{"formula": "CrNiO2", "sg": "P3m1", "xc": "SevenNet-0 (machine-learned potential)", "lowest Γ-point phonon frequency excluding acoustic modes (imaginary reported as negative) [cm-1]": -71.88}
{"formula": "trimolybdenum silicide (Mo3Si)", "sg": "Fm-3m", "case": "in the Fe3Si lattice", "xc": "DFT (PBE)", "remark": "doubtful", "lowest Γ-point phonon frequency excluding acoustic modes (imaginary reported as negative) [cm-1]": 336.1}